MoNb2Ti in #216 by DFT-PBEsol -> ρ(300 K) 24.0 μΩ·cm
HfZr2C2 in R-3m by DFT (r2SCAN) -> ρ(300 K) 21.1 μΩ·cm
BaRhGe3 in I4mm by DFT (r2SCAN) -> ρ(300 K) 28.3 μΩ·cm
Ba4SiP in P4/mmm by DFT-PBEsol (remark: doubtful) -> ρ(300 K) 100.2 μΩ·cm
LaNO2Sc2 in #164 by DFT-PBEsol -> ρ(300 K) 11.8 μΩ·cm
ZrO (zirconium monoxide) in #189, on the lattice of TiO by DFT (r2SCAN) (remark: doubtful) -> ρ(300 K) 11.0 μΩ·cm
AlC4Mo6Ru in #187 by DFT-PBEsol (remark: doubtful) -> ρ(300 K) 81.5 μΩ·cm
BaNi3Zn2 in #191 by DFT-PBEsol -> ρ(300 K) 14.5 μΩ·cm
TaRhPt2 in P4/mmm by DFT (r2SCAN) -> ρ(300 K) 12.4 μΩ·cm
Cu3Rh in #187 by DFT-PBEsol -> ρ(300 K) 7.9 μΩ·cm
TiAl in Pmma by DFT (r2SCAN) -> ρ(300 K) 29.7 μΩ·cm; vs observed: TiAl (phase not stated): resistivity 48.5 μΩ cm (fused sample)
Au2Mg3Pt in #123 by DFT-PBEsol -> ρ(300 K) 6.7 μΩ·cm